| Crystal | Space group | Case | Functional | Remark | Result |
|---|---|---|---|---|---|
| clean Cu(111) | - | surface Cu atom (bonded to 9 Cu, and to Cl of the adsorbate; level with the adsorbate-free surface's top heavy atom; one of 3 alike) beside reacted SiHCl3 (split into Cl2HSi (on Cu) and Cl (on Cu)), surface concentration Γ = 1.14 nm⁻² | r2SCAN on r2SCAN+rVV10 geometries | other products may be lower | Bader charge of Cu (ground state) 0.13 e; Bader charge of Cu (with the core hole, counting its charge) 0.63 e; range of the initial-state Cu 2p3/2 shifts over the like atoms (highest less lowest) 0.08 eV |
| TaSi2 | P6222 | interstitial Cu (Cu_i) diffusion | DFT (r2SCAN) | - | Bader charge of Cu (in the lowest state) -1.75 e; magnetic moment of Cu (in the lowest state) 0.0 μB; relaxation volume (in the lowest state) 16.5 Å³; shortest Cu-Si distance (in the lowest state) 2.11 Å; shortest Cu-Ta distance (in the lowest state) 2.67 Å |